First-principles data

PBE+rVV10L+U run on ordered CrBr1.5Cl1.5, isolated sheet (remark: doubtful: it includes the strain energy of another functional's geometry) finished: alloy formation energy referenced to the corresponding CrBr3 and CrCl3 sheets = 3.691 meV/atom